Computed values

As$_2$Au$_3$CsRb$_2$ in R$\bar{3}$m, #166 by DD-r2SCANH with spin-orbit coupling → calculated band gap 1.90 eV
Co$_4$NiY in P6/mmm, #191 by r2SCAN → largest atomic moment 1.86 μB, magnetisation 0.97 T, size of the spin polarisation at Fermi level 69 %, lead of parallel spins over the best other order 35 meV per magnetic atom
LuO$_4$Ta in P4/nbm, #125 by r2SCANh → calculated band gap 2.94 eV
FeGe$_3$O$_8$ in P2/m, #10 by r2SCAN+U → density 5.81 g/cm³
CaLi$_2$O$_4$Si in I$\bar{4}$2m, #121 by r2SCANh → calculated least direct gap 7.67 eV, density 2.99 g/cm³, energy above competing phases -20 meV/atom
BaCuP in P2$_1$3, #198 by r2SCAN+rVV10 → shear modulus 24.9 GPa, Young's modulus 65.7 GPa
Rb2Au7As4 in C2 by r2SCAN → volume 27.6 Å³/atom
S$_7$V$_{12}$ in P$\bar{6}$, #174 by PBE → volume 12.5 Å³/atom
LiYb2Cl6 in P-31m by r2SCAN → volume 25.5 Å³/atom
Cu$_4$Te$_4$Ti in P$\bar{4}$3m, #215 by HSE06 → calculated band gap 1.67 eV
Ti3PtO in I4/mcm by r2SCAN → volume 13.6 Å³/atom
BaLu$_2$S$_4$ in Cmcm, #63 by r2SCAN+rVV10 → net magnetic moment 0.00 μB/atom
Ni4GaGe in Pmn21 by r2SCAN → shear modulus 69 GPa, Young's modulus 186 GPa
CrO$_6$SrTe in C2, #5, u: 7.5, double counting: following, kelvin: 600 by PBEsol+DMFT at 600 K with U = 7.5 eV, paramagnetic → paramagnet's gap by DMFT 0.3 eV, paramagnet's largest lasting local moment along one axis by DMFT 2.0 μB, largest instantaneous local moment along one axis by DMFT 2.34 μB
Mg$_4$Se$_5$Zn in I$\bar{4}$, #82 by r2SCANh → calculated band gap 3.59 eV
I$_2$Mn$_2$O in I4/mmm, #139 by r2SCAN+U+rVV10 → formation energy -1.19 eV/atom